According to SevenNet-0 (machine-learned potential), Pt2Fe2NiSi2 (Cm) (remark: doubtful: the cell and its end members may not have kept one structure) has an energy of mixing from Pt2Ni3Si2 and Pt2Fe3Si2 in the C2/m structure of 15.50 meV/atom.